Computed values

Crystal & Case & Method & Remark & Electron affinity χ [eV] \\
\hline
InTe (indium monotelluride) & 2D form, two layers, turned 180°, Te over In & PBE+D3(BJ) & - & 4.11 \\
SbGaSe2S & 2D form, two layers, turned 180°, Se over Sb & HSEsol & doubtful & 4.70 \\